Computed values

1. Cu<sub>2</sub>Ge<sub>2</sub>La (space group I4/mmm), neutral lanthanum vacancy, 25-atom simulation cell, with respect to the elemental phases: r2SCAN meta-GGA (remark: doubtful: it includes the strain energy of another functional's geometry) formation energy E<sub>f</sub> 4.67 eV
2. AgBr<sub>2</sub>Cl<sub>3</sub>LiNa<sub>3</sub> (100) surface (space group Imm2), 7.9 Å thin film: HSE06 hybrid DFT CBM depth below vacuum 2.55 eV
3. tetragonal rutile O<sub>2</sub>V (100) surface, 9.1 Å thin film: DFT (PBEsol) WF 5.72 eV; vs expt.: O2V (P21/c): work function = 4.81 eV
4. Pt2GeSi, (100) film, about 7 Å thick ({110} on the underlying tetragonal axes): DFT (PBEsol) unit-cell parameter a 4.906 Å, length of lattice vector b 5.015 Å, average nearest-neighbor distance ⟨d<sub>NN</sub>⟩ 2.458 Å, thickness between the outermost atoms 5.173 Å
5. orthorhombic GeNi (001) surface, 8.8 Å thin film: DFT (PBE) surface energy per unit area 1.36 J/m^2
6. AlAs<sub>3</sub>Sc<sub>2</sub> (space group Immm): DFT (PBE) ΔE<sub>f</sub> -0.91 eV/atom
7. Mo<sub>2</sub>Se<sub>7</sub>TeW<sub>2</sub> (space group Pm): MACE-MPA-0+D3(BJ) (machine-learned potential) (remark: without LO-TO splitting) maximum zone-center phonon frequency (no LO-TO splitting) 312 cm-1
8. NbWS2Se2 (space group Cm): PBE+D3(BJ) ΔE<sub>f</sub> -0.89 eV/atom